Calculated properties

DFT-PBE predicts that substitutional O on the N site (next to 3 V) in Ga3 N8 V3 (space group P$\bar{6}$, no. 174) (1 in 16) (remark: doubtful) has an average DOS within approximately ±0.4 eV of the Fermi level of 0.251 states/eV per atom.
r2SCAN+SOC predicts that Mg2 Pb1 (space group Fm$\bar{3}$m, no. 225) (remark: doubtful) has an average DOS within approximately ±0.4 eV of the Fermi level of 0.109 states/eV per atom.
DFT-r2SCAN predicts that neutral Ge on the Si site (site 1 of 2) in Ge1 N4 Si2 (space group P2$_1$/m, no. 11) (28-atom cell) has a mean outward displacement of first-shell atoms from the defect site of 0.075 Å and a largest host-atom relaxation distance of 0.084 Å.
DFT-PBE predicts that Sb substituting for V in HfVO4 (space group Pmn21) (1 in 4) has a theoretical max. energy gap near E$_F$ of 0.694 eV and a theoretical energy gap between occupied and unoccupied states of 0.000 eV.
MEAM (force field) gives the hexagonal close-packed Rh(10$\bar{1}$1) surface (10.4 Å film) a surface energy σ of 2.75 J/m².
DFT-PBEsol predicts that the (100) surface of HfO2 (space group Pca21) (5.2 Å film) has a surface energy σ of 1.47 J/m².
DFT-PBEsol predicts that the hexagonal Na$_3$Sb(0001) surface (18.9 Å film) has a surface energy σ of 0.28 J/m².
DFT-PBE gives neutral Al on the Ga site (site 3 of 5) in Al1 As6 Ga5 (space group P1, no. 1) (24-atom cell, from the pure elements) (remark: doubtful: it includes the strain energy of another functional's geometry) an E$_{form}$ of -0.28 eV.